crystal & theory & remark & electron barrier [eV] & hole barrier [eV] \\
\hline
Pt(100) contact to Zn$_2$SnO$_4$(001) [spinel (100)] & r²SCAN+rVV10 with HSE06 band edges & this method failed a lab check: a barrier's change between two metals on one substrate & 0.655 & 2.16 \\